We ran r²SCAN on BaSn4Ta4O15 (Cm) and found that its magnetic moment per atom is 0.00 μ_B/atom.
When Mg4H7F (Cm) is calculated with HSE06, the magnetic moment per atom is 0.00 μ_B/atom.